First-principles data

HfO2 (Pca21), vacancy of Hf, net spin 1 μB at charge -1 and 0 μB at charge -2
functional: r2SCAN
remark: such energies were too low in their lab check
vertical emission energy for radiative capture of an electron by the defect in charge state -1: 2.39 eV
E_opt (vertical), electron photoionization to the conduction band from charge -2: 4.78 eV
vertical PL energy, valence band hole captured by the defect at q = -2: 0.16 eV
vertical optical transition energy for hole ionization at q = -1: 2.55 eV